- Ca2NCl (calcium nitride chloride) in No. 164, O substituting for N, 1 in every 9 substituted: DFT (PBE) (remark: doubtful) total spin magnetic moment of the cell 0.281 μB, largest atomic spin magnetic moment 0.005 μB
- MgHgTe2 in R3m, (11-20) surface, 4.6 Å film: revTPSS (remark: doubtful: it includes the strain energy of another functional's geometry) surface energy γ 0.19 J/m^2
- InCa2N (001) in No. 63, 5.0 Å thick layer: DFT (PBE) (remark: doubtful) electronic DOS g(E_F) 0.572 states/eV per atom
- SnMg2GeO6 in No. 146, Ga substituting for Ge, 1 in every 4 substituted: DFT (PBEsol) total spin magnetic moment of the cell 0.931 μB, largest atomic spin magnetic moment 0.085 μB
- rutile germanium dioxide (100) in No. 136, 6.6 Å thick layer: PBEsol+D3(BJ) (remark: doubtful: it includes the strain energy of another functional's geometry) surface energy γ 1.53 J/m^2
- SrAl4O7 (strontium dialuminate) in No. 15, neutral native O interstitial, 24-atom supercell, referenced to the pure elements: MACE-MPA-0 (machine-learned potential) formation energy E_f 0.91 eV
- Nb in Im-3m, (111) surface, 17.9 Å film: DFT (PBE) vacuum work function 4.01 eV [experimental value: work function 4.36 eV (bcc, single crystal, (111) face)]
- reidite (ZrSiO4) in I41/a, neutral Zr vacancy, 24-atom cell: DFT (r2SCAN) total spin magnetic moment of the cell 4 μB
- ZrHf2S6 in No. 148, 2D sheet, number of layers: 2: HSE06@PBE ionization potential 6.88 eV
- hexagonal cadmium telluride (11-20), 11.5 Å thick layer: PET-OMat-S (machine-learned potential) surface energy γ 0.16 J/m^2
- SiO2 in R32, (10-10) surface, 9.3 Å film: DFT (PBE) surface energy γ 1.13 J/m^2 [experimental value: SiO2 (quartz, P3121): surface energy 1.03 J/m² (single crystal, (10-10) face, fracture surface energy)]
- WSTe in No. 160, 2D sheet, number of layers: 2: DFT-LDA (remark: doubtful) EA 3.34 eV